We ran r2SCAN+U on manganese metavanadate (I4/mmm) and found that its net magnetization is 0.00 μB/atom.
When lead sulfide (Cmcm) is calculated with r2SCAN+rVV10, the net magnetization is 0.00 μB/atom.
When I1 Sb2 Te4 Tl3 (R-3m) is calculated with r2SCAN+rVV10, the net magnetization is 0.00 μB/atom.
We ran PBE on I4 Li10 O3 (C2/m) and found that its net magnetization is 0.00 μB/atom.
When B6 Fe4 O13 (I-42m) is calculated with r2SCAN+U, the net magnetization is 0.00 μB/atom.
When CeRu4B4 (cerium ruthenium boride) (P42/n) is calculated with r2SCAN, the net magnetization is 0.00 μB/atom.
We ran r2SCAN+U on RbCr2F6 (rubidium chromium fluoride) (F222) and found that its net magnetization is 0.00 μB/atom.
When ThAgSi (thorium silver silicide) (P-6m2) is calculated with r2SCAN (remark: the magnetic order is undecided), the net magnetization is 0.11 μB/atom.